formula; case; functional; remark; result
wurtzite GaN with B on 4.17% of the cation sites; stress-free, one quasi-random Ga46B2N48 cell, uniform polarization reversal through the layered hexagonal structure; HSE06 on r²SCAN+rVV10 geometries; -; calculated energy band gap (at the transition state) 3.0 eV
polar orthorhombic ZrO2 with Ce substituting for 6.25% of the cations; clamped to the polar phase's (111) plane at +3% biaxial strain, in its own lowest orientation, one quasi-random Zr30Ce2O64 cell; r2SCAN meta-GGA; not checked against measurements; calculated energy band gap (counting any defect levels) 2.3 eV
a bilayer of WSSe (S-W-Se from the bottom) on MoSSe (Se-Mo-S from the bottom) in AbA CbC stacking; sites lettered from the bottom, anions in capitals, strained to a common lattice; HSE06 on r²SCAN+rVV10 geometries; not checked against measurements; calculated energy band gap 1.4 eV
antipolar orthorhombic (Pbca) ZrO2 with La on 3.12% of the cation sites and Nb on 3.12% of the cation sites; stress-free, one quasi-random Zr30LaNbO64 cell; r2SCAN meta-GGA; not checked against measurements; calculated energy band gap (counting any defect levels) 3.6 eV
perovskite SrTiO3/SrHfO3 (110) superlattice; 1 and 1 cation planes in turn, stress-free, space group P21; DD-PBE0 on r²SCAN+rVV10 geometries; not checked against measurements; calculated energy band gap 4.8 eV
Y-doped wurtzite Al0.83Sc0.17N with Y on 4.17% of cation sites; stress-free, one quasi-random Al38Sc8Y2N48 cell; DFT-LDA; the same calculation in HSE06 missed its lab check; calculated energy band gap (counting any defect levels) 3.6 eV
tetragonal (P42/nmc) Hf0.5Zr0.5O2 with Sn on 6.25% of the cation sites and uncompensated vacancies on 3.12% of the O sites; stress-free, one quasi-random Hf15Zr15Sn2O62 cell; HSE06 hybrid DFT; "not checked against measurements; the tetragonal cell is distorted, and is tetragonal only on average"; calculated energy band gap (counting any defect levels) 3.9 eV
B-doped wurtzite GaN with B on 16.7% of cation sites; (0001) film at -3% biaxial strain, one quasi-random Ga40B8N48 cell; r2SCAN meta-GGA; the same calculation in HSE06 missed its lab check; calculated energy band gap (counting any defect levels) 2.8 eV